Calculated properties

Crystal; Space group; Theory; Result
Ti₄Nb₄Zn; No. 139; DFT-r2SCAN; resistivity times mean free path along worst axis 16.2 ×10⁻¹⁶ Ω m²
Ti₂ON₂; No. 1; r2SCAN shifted to the HSE06 gap; "refractive index at long wavelengths 3.00; electronic permittivity 9.01; refractive index at 589 nm 3.33; birefringence at long wavelengths 0.065; birefringence at 589 nm 0.102; onset of direct absorption at 1 per μm 2.49 eV"
ZnBe₂Se₃; No. 9; DFT-r2SCAN; "shear modulus 45.6 GPa; Young's modulus 114 GPa; Poisson ratio 0.25; density 4.69 g/cm³; hydrostatic bulk modulus 74.2 GPa; universal anisotropy index 0.47"
LiBaZr₂F₁₁; No. 87; r2SCAN shifted to the HSE06 gap; "refractive index at 589 nm (across c) 1.57; refractive index at 589 nm (along c) 1.59"
Sr₂Pd₃Sb₃; No. 71; r2SCAN+rVV10; "interband ε2 (3 eV) 9.4; interband ε2 (5 eV) 6.6"
SiSeS; No. 12; r2SCAN + spin-orbit coupling; "valence spin splitting 0.00 meV; valence spin splitting coefficient α 0.00 eV Å; conduction spin splitting 0.00 meV; conduction spin splitting coefficient α 0.00 eV Å"
RbKCu₂F₈; No. 82; r2SCAN shifted to the HSE06 gap; "onset of direct absorption at 1 per μm 3.96 eV; calculated onset above band gap 0.05 eV; onset of direct absorption at 10 per μm 4.68 eV; direct absorption at 589 nm 0.00 per μm; efficiency of an ideal solar cell 0.5 μm thick by direct absorption 0.0 %"
MoRh₂Zn; No. 123; DFT-r2SCAN; "states at the Fermi level per eV per atom of its element (Mo 4d) 0.84; states at the Fermi level per eV per atom of its element (Rh 4d) 0.49; states at the Fermi level per eV per atom of its element (Zn 3d) 0.016"
Tl2IrF6; P-3m1; DFT-r2SCAN; "energy above hull 0.0 meV/atom; cohesive energy 3.74 eV/atom; density 8.07 g/cm³; formation energy with spin-orbit coupling -1.880 eV/atom"
CaY₂In₉; No. 123; DFT-r2SCAN; states at the Fermi level 0.47 per eV per atom
CaPd₄InSn₂; No. 166; DFT-r2SCAN; "mean Bader charge (Ca) 1.36 e; mean Bader charge (Pd) -0.66 e; mean Bader charge (In) 0.74 e; mean Bader charge (Sn) 0.28 e"
Ca₂MgGa₆; No. 164; DFT-r2SCAN; "unscreened plasma energy of free electrons 4.93 eV; least unscreened plasma energy over polarisations 3.74 eV; lowest plasmon 13.01 eV; plasmonic quality −ε1/ε2 at 633 nm 0.45; sunlight absorbed by an opaque piece 30 %; daylight through a 10 nm film 20 %"